## Cu2HgTiSSe3 (Cm, No. 8), +3% shear strain between [001] and [010]
DFT-HSE06 results
computed band gap: 1.03 eV

## Sr2LaNi (P4mm, No. 99)
vdW-DF-cx results
DOS within ~0.2 eV of EF: 0.963 states/eV per atom
average Fermi velocity: 2.437 10⁵ m/s